{"compound": "C in an interstitial site of the Σ3 (112)[1-10] symmetrical tilt boundary in CsCl-structured NiAl", "system": "one solute per 0.80 nm² of boundary area", "method": "DFT-PBEsol", "remark": "not checked against measurements", "lowest segregation energy relative to an interstitial site in bulk NiAl (negative = favored) [eV]": -1.16}